Computed values

formula	case	method	remark	thermodynamic threshold energy at 0 K [eV]
gas-phase ion-pair formation e⁻ + Ta(OEt)2 → Ta(OEt)⁺ + OEt⁻ + e⁻	-	ωB97M-V//ωB97X-D3(BJ)	not checked against measurements; a ground state's spin is unsure	10.40
F⁻ production by DEA to gas-phase AsHF with AsH as the neutral fragment	-	PBE0-D3(BJ)//ωB97X-D3(BJ)	not checked against measurements	0.92
gas-phase dissociative electron attachment e⁻ + SnCl(NMe2) → Sn(NMe2) + Cl⁻	-	ωB97M-V//ωB97X-D3(BJ)	not checked against measurements	0.55
gas-phase dissociative electron attachment e⁻ + Hnacnac → nacnac + H⁻	parent molecule: N,N'-dimethyl-2,4-pentanediimine (enamine), nacnac: the neutral radical of the N,N'-dimethyl-2,4-pentanediiminato ligand	B2GP-PLYP-D3(BJ)//ωB97X-D3(BJ)	not checked against measurements; spin-contaminated	3.45